We ran DFT-r2SCAN on K5Au3Hf4O12 [P-62m] and found that its shear modulus is 39 GPa and its Young's modulus E is 103 GPa.
We ran r²SCAN+rVV10 on AgCuReCl6 [R3] and found that its shear modulus is 11 GPa and its Young's modulus E is 30 GPa.